DFT results

At the r2SCAN + dilute-defect thermodynamics level, RhSi (Pnma) (0.2 at.% excess Si) (remark: this method missed its lab check on diffusion in compounds; a lower path may exist) shows an Ea,eff for V_Rh-mediated diffusion along [001] at 300 °C (formation + migration) of 4.05 eV, a total effective activation energy Qc for diffusion parallel to the c axis by the Rh antisite/vacancy defect pair at 300 °C, sum of formation and migration terms of 10.85 eV, a total effective activation energy Qc for diffusion parallel to the c axis by the Si antisite/vacancy defect pair at 300 °C, sum of formation and migration terms of 2.94 eV, a Q2V,eff (∥ c, 300 °C), E_f,2V + Em,2V of 5.55 eV and a c-axis effective activation energy for diffusion mediated by Rh interstitials at 300 °C, E_f + Em of 6.80 eV.